Simulation summary

With r²SCAN+rVV10, we obtain for the band of the symmetric N-H stretch of NH2 bonded to Si (one mode per cell) at the reacting site after the step NH3(g) → NH2* + H* (at the two atoms of one dimer (bare Si and bare Si)) on clean (2 × 1) Si(001) surface (lateral cell size 2.4 nm²) (remark: not checked against measurements; this method's intensities are noisy on Si and Ge, and weak ones by twofold or more; the product may have lower forms) an out-of-plane IR intensity per cell of 3.6 km/mol. With r²SCAN+rVV10, we obtain for the band of the O-H stretch of weakly hydrogen-bonded OH bonded to Si (one mode per cell) at the reacting site after the step O-HfCl3* + N2H4 → O-HfCl2(NHNH2)* + HCl (earlier: HfCl4 binds at O-H and loses Cl as HCl) on alpha-cristobalite SiO2 (101) surface carrying 4.9 × 10¹⁴ single silanols/cm² (lateral cell size 1.6 nm²) (remark: not checked against measurements; the product may have lower forms) an out-of-plane IR intensity per cell of 100 km/mol.